Computed values

crystal  space group  case  theory  remark  result
ScGa2F9  P-3m1  -  evGW0@r2SCAN  -  calculated E_gap 10.87 eV
HgZn5S3Se3  Pm  neutral point defect Hg_S (next to 4 Zn), 24-atom cell, chemical potentials of the pure elements  HSE  doubtful: it includes the strain energy of another functional's geometry  E_f 4.67 eV
Sc2AsSb  C2/m  -  r2SCAN+SOC  -  DOS within ~0.4 eV of EF 0.171 states/eV per atom
Ca3Mg2Ga  Cmmm  -  PET-OMat-S (machine-learned potential)  -  frequency of the lowest Γ-point optical mode (negative values denote imaginary frequencies) 48.79 1/cm